| compound | symmetry | case | theory | theoretical electronic band gap [eV] |
|---|---|---|---|---|
| Au$_{4}$Si | No. 121 | -4.5% strain along [110], no Poisson relaxation | HSE06 | 0.00 |